Q: What does PBEsol on HSE06 geometries give for a $\mathrm{B_{Si}}$-$\mathrm{Mg_{Si}}$ pair in 4H-silicon carbide (P6$_3$mc) (4H polytype, charge +1, spin 1, on the quasi-cubic site of Si and the quasi-cubic site of Si, about C1 symmetry, nucleus: C with 4 Si at 1.88 to 1.90 Å, 2.93 Å from the atom with the most spin)?
A: The isotropic ¹³C hyperfine coupling constant is 4.74 MHz, the dipolar part of the ¹³C hyperfine interaction, (A∥ − A$_{iso}$)/2 is 2.99 MHz and the Voronoi spin population of the atom is 0.058 electrons.

Task: estimate the PBEsol on HSE06 geometries result for a $\mathrm{Be_{C}}$-$\mathrm{v_{C}}$ pair in cubic diamond (carbon) (charge -3, spin 1/2, about Cs symmetry, nucleus: C with 3 C at 1.49 to 1.52 Å, with the most spin, mean of 2 alike) (remark: not a gapped ground state in this method).
Answer: isotropic ¹³C hyperfine coupling constant 148 MHz, dipolar part of the ¹³C hyperfine interaction, (A∥ − A$_{iso}$)/2 28.4 MHz and Voronoi spin population of the atom 0.269 electrons